CoH(PF₃)₄(ads) on CoSi₂(111) (Si-term., 4.0 CH₃/nm² preadsorbed), slab cell with a surface area of 1.49 nm²; rev-vdW-DF2; longest Co–P bond in the adsorbed species 2.08 angstrom; longest F–P bond in the adsorbed species 1.58 angstrom; d(Co–H) in the adsorbate 1.51 angstrom